DFT results

Formula & Space group & System & Theory & Remark & Result \\
\hline
HfNbMn2 & Fm-3m & - & SevenNet-0 (machine-learned potential) & - & bulk modulus 190 GPa \\
(0 1 0)-oriented VK$_{2}$Cl$_{3}$F surface & Immm, orthorhombic & 4.9 Å film & HSE12s & not the ground state & net magnetic moment 0.43 μB/atom \\
Pt$_{2}$SnSSe$_{5}$ & P3m1, trigonal & neutral Pt vacancy (next to 3 S and 3 Se), 36-atom cell, from the pure elements & rVV10 & - & formation energy 3.37 eV \\
Ba3ZrRu2O9 & P63/mmc & S substituting for O (next to 2 Ru), 1 in 18 & HSE06 & doubtful: the cell isn't fully relaxed & substitution energy 1.89 eV \\
gamma′-Co$_{3}$Ta & - & Sb dopant on a Ta site, 1 in 8 & HSE06 & - & density of states within about 0.4 eV of the Fermi level 0.343 states/eV per atom \\
NbZrCN & Pmm2, orthorhombic & neutral Nb vacancy (next to 4 C and 2 N), 32-atom cell & HSE12s & - & density of states within about 0.4 eV of the Fermi level 0.252 states/eV per atom \\
Zr3Ta5C8 & C2/m & neutral Ta vacancy (site 3 of 3), 48-atom cell & HSE06 & - & density of states within about 0.4 eV of the Fermi level 0.211 states/eV per atom \\
(1 1 0)-oriented Al$_{2}$CS surface & I$\bar{4}$2d, tetragonal & 8.9 Å film & rMS-RPBEl & doubtful: it includes the strain energy of another functional's geometry & surface energy 1.46 J/m2 \\
PdTiGe & P6$_{3}$mc, hexagonal & - & PBEsol & - & lowest optical phonon at the zone centre (negative if imaginary) 94.72 cm⁻¹ \\
Mo2Se3Te & C2/m & sheet, 2 layers & vdW-DF-cx & - & electron affinity 3.79 eV \\
(11$\bar{2}$0)-oriented Zn$_{4}$BeS$_{5}$ surface & R3m, rhombohedral & 3.7 Å film & HSE06 & - & surface energy 0.33 J/m2 \\
chalcopyrite cadmium tin arsenide & - & Mg dopant on a Cd site, 1 in 8 & HSE06 & doubtful: it includes the strain energy of another functional's geometry & substitution energy -0.82 eV \\